With PBE, we obtain for ordered Sc0.6Ga0.4N in #139 a volumetric mass density of 5.237 g cm⁻³, an average nearest-neighbour interatomic distance of 2.184 Å, an a-axis lattice constant of 3.141 Å, a unit-cell parameter c of 22.14 Å and an average Ga-site bond length (6 nearest neighbors) of 2.212 Å.